| Crystal | Case | Method | Shortest bond from adsorbate Al to surface Se [Å] |
|---|---|---|---|
| AlMe3 adsorbed on a free monolayer of WSe2 | undissociated, 0.66 molecules/nm² | r2SCAN+rVV10 | 2.97 |